At the r²SCAN+rVV10 level, the ligand transfer O* + TiF4 → O-TiF3* + F*, which hands F to a top Hf atom (originally bonded to 5 O) on bare a-HfO2 (1.19 nm² surface cell) (remark: not checked against measurements; a higher saddle may lie on the way; one patch of a glass that a learned potential made) shows an ETS relative to the separated reactants of -2.40 eV and a backward reaction barrier of 0.03 eV. At the rev-vdW-DF2//r²SCAN+rVV10 level, the reaction MoCl5 → MoCl4* + Cl* at a full inhibitor layer of (dimethylamino)trimethylsilane (bound by SiMe3(NMe2) → SiC4H12N* + CH3*; 0.9 per nm²) on bare amorphous Al2O3 surface (1.11 nm² supercell) (remark: not checked against measurements; an unconfirmed saddle; one patch of a glass that a learned potential made) shows an apparent activation energy relative to the separated reactants of -0.73 eV and a ΔE‡ (from the adsorbed state) of 0.55 eV. At the rev-vdW-DF2//r²SCAN+rVV10 level, the reaction [C2H3O2]* + AlMe2(OiPr) → Me* + [C2H3O2]AlMe(OiPr)* (AlMe2(OiPr) = isopropoxodimethylaluminium) at a full inhibitor layer of acetic acid (bound by AcOH → C2H3O2* + ½ H2; 7.4 per nm²), less one molecule per cell, on clean W(110) (1.48 nm² supercell) (remark: not checked against measurements) shows an apparent activation energy relative to the separated reactants of 1.99 eV, a ΔE‡ (from the adsorbed state) of 2.36 eV and a ΔE_rxn (separated reactants → adsorbed products) of 1.24 eV. At the r²SCAN+rVV10 level, the reaction MoO2Cl2 → MoO2Cl* + Cl* at a full inhibitor layer of hexanethiol (bound by HexSH → C6H13* + S* + ½ H2; 2.6 per nm²) on bare Mo(110) (1.54 nm² cell) (remark: not checked against measurements; a higher saddle may lie on the way; from a constrained structure, not a true saddle; the inhibitors move aside, over an unknown barrier) shows an apparent activation energy relative to the separated reactants of -2.27 eV and a ΔE‡ (from the adsorbed state) of 0.23 eV. According to optB88-vdW//r²SCAN+rVV10, the reaction Hf(NMe2)4 → C8H23HfN4* + H* (by C-H scission; Hf(NMe2)4 = tetrakis(dimethylamido)hafnium) at a full inhibitor layer of hexafluoroacetylacetone (enol) (bound by Hhfac → C5HO2F6* + ½ H2; 2.5 per nm²) on bare Ru(0001) (1.57 nm² cell) (remark: not checked against measurements; the inhibitors move aside, over an unknown barrier) has an apparent activation energy relative to the separated reactants of -0.23 eV, a ΔE‡ (from the adsorbed state) of 0.86 eV and a shift of the transition-state energy by the inhibitor, inhibited less uninhibited surface, each at its best site of 2.50 eV. At the rev-vdW-DF2//r²SCAN+rVV10 level, the reaction N-H* + Hf(NMe2)4 → N-Hf(NMe2)3* + HNMe2 (Hf(NMe2)4 = tetrakis(dimethylamido)hafnium) at a full inhibitor layer of 2,2,6,6-tetramethyl-3,5-heptanedione (enol) (bound by Hthd + NH2* → C11H19O2* + NH3; 1.7 per nm²) on NH2/NH-terminated amorphous Si3N4 (4.3 NH2/nm², 4.3 NH/nm²) (1.16 nm² supercell) (remark: not checked against measurements; from a constrained structure, not a true saddle; its edge-sharing tetrahedra may be unusually reactive; one patch of a glass that a learned potential made; the slab has a lower form) shows an apparent activation energy relative to the separated reactants of 5.83 eV, a ΔE‡ (from the adsorbed state) of 6.42 eV and a shift of the transition-state energy by the inhibitor, inhibited less uninhibited surface, each at its best site of 6.46 eV. According to optB88-vdW//r²SCAN+rVV10, the reaction [C2H3O2]* + Ru(EtCp)(dmpd) → dmpd* + [C2H3O2]Ru(EtCp)* (Ru(EtCp)(dmpd) = (2,4-dimethylpentadienyl)(ethylcyclopentadienyl)ruthenium) at a full inhibitor layer of acetic acid (bound by AcOH + OH* → C2H3O2* + H2O; 3.4 per nm²) on amorphous SiO2 with 4.1 OH per nm² (1.45 nm² cell) (remark: not checked against measurements; a higher saddle may lie on the way; from a constrained structure, not a true saddle; one patch of a glass that a learned potential made; the slab has a lower form) has an apparent activation energy relative to the separated reactants of 1.89 eV. At the optB88-vdW//r²SCAN+rVV10 level, the reaction [C2H5O]* + Hf(NMe2)4 → NMe2* + [C2H5O]Hf(NMe2)3 (Hf(NMe2)4 = tetrakis(dimethylamido)hafnium) at a full inhibitor layer of ethanol (bound by EtOH → C2H5O* + ½ H2; 5.4 per nm²) on clean Co(0001) (1.47 nm² supercell) (remark: not checked against measurements; an unconfirmed saddle) shows an apparent activation energy relative to the separated reactants of 1.35 eV and a ΔE‡ (from the adsorbed state) of 2.20 eV. At the optB88-vdW//r²SCAN+rVV10 level, the reaction HfCl4 → HfCl3* + Cl* at a full inhibitor layer of aniline (bound by aniline → C6H6N* + ½ H2; 4.5 per nm²) on bare TiN(100) (1.78 nm² cell) (remark: not checked against measurements; from a constrained structure, not a true saddle; the inhibitors move aside, over an unknown barrier) shows an apparent activation energy relative to the separated reactants of 1.08 eV, a ΔE‡ (from the adsorbed state) of 1.51 eV and a shift of the transition-state energy by the inhibitor, inhibited less uninhibited surface, each at its best site of 2.92 eV. At the optB88-vdW//r²SCAN+rVV10 level, the reaction [CH2O3S]H* + RuO4 → [CH2O3S]ORuO2(OH)* at a full inhibitor layer of methanesulfonic acid (bound by MeSO3H → CH3SO3* + ½ H2; 5.4 per nm²) on clean Cu(111) (1.48 nm² supercell) (remark: not checked against measurements; an unconfirmed saddle; the reference layer relaxed to a lower form) shows an apparent activation energy relative to the separated reactants of 0.80 eV. At the r²SCAN+rVV10 level, the reaction Si-O + H2O → Si-OH + H-O of one molecule with one Si-O bond in amorphous Na2Si2O5 (at one 1.57 Å bond picked for a low transition state, with the attacked Si bonded to 4 O, and the leaving O to 1 Si and 3 Na at angles of 92°, 100° and 147° to the bond) (remark: barely checked against measurements; a learned potential made the glass; other bonds change too; probably about 0.2 eV too low, to judge by coupled cluster on molecules; the search is unsure in glasses with a metal; the attacked bond doesn't fully break) shows a saddle-point energy (isolated molecule + pristine glass taken as zero) of -0.06 eV. According to r²SCAN+rVV10, the reaction P=O + H2O → P(OH)-OH of one molecule with one P=O bond in borophosphosilicate glass with three B and two P to 14 Si (modelled as Si28B6P4O75) (mean over 3 typical bonds) (remark: barely checked against measurements; the glass is a bond-switching model; probably about 0.2 eV too low, to judge by coupled cluster on molecules) has a saddle-point energy (isolated molecule + pristine glass taken as zero) of 0.85 eV. According to HSE06-D3(BJ)//r²SCAN+rVV10, the reaction O-H* + Ru(EtCp)2 → O-Ru(EtCp)* + EtCpH (Ru(EtCp)2 = bis(ethylcyclopentadienyl)ruthenium) at a full inhibitor layer of pyridine (bound by pyridine + H* → C5H6N*; 1.4 per nm²), less one molecule per cell, on amorphous TiO2 surface with an OH density of 4.1 nm⁻² (1.46 nm² supercell) (remark: not checked against measurements; one patch of a glass that a learned potential made) has an apparent activation energy relative to the separated reactants of 0.90 eV, a ΔE‡ (from the adsorbed state) of 2.03 eV, a shift of the transition-state energy by the inhibitor, inhibited less uninhibited surface, each at its best site of 0.56 eV, a ΔE_rxn (separated reactants → adsorbed products) of 0.19 eV and a reaction energy from the separated reactants to the separated products of 1.15 eV. According to PBE0-D3(BJ) on r²SCAN+rVV10 geometries, the reaction Si-CH3 + HF → Si-F + CH4 of one molecule with one Si-CH3 bond in a-SiCN:H (39 at.% H, Si36N22C28H54) (attack on Si bonded to 3 N and 1 C, cleaving one typical 1.86 Å bond to C that carries 3 H and 1 Si, at 109°, 112° and 113° to that bond) (remark: barely checked against measurements; the glass is a bond-switching model; probably about 0.2 eV too low, to judge by coupled cluster on molecules) has a saddle-point energy (isolated molecule + pristine glass taken as zero) of 1.54 eV and an activation barrier ΔE‡ referenced to the molecule's most stable precursor state at the bond of 1.97 eV. According to PBE0-D3(BJ) on r²SCAN+rVV10 geometries, the reaction Si-O + H2O → Si-OH + H-O of one molecule with one Si-O bond in glassy MgSiO3 (for one 1.6 Å Si–O bond chosen for a low-energy transition state, attacked Si bonded to 4 O, leaving O bonded to 1 Si and 3 Mg at 116°, 118° and 139° to that bond) (remark: barely checked against measurements; a learned potential made the glass; other bonds change too; probably about 0.2 eV too low, to judge by coupled cluster on molecules; the search is unsure in glasses with a metal; the attacked bond doesn't fully break; counted from a lower form of the glass) has a saddle-point energy (isolated molecule + pristine glass taken as zero) of 0.06 eV.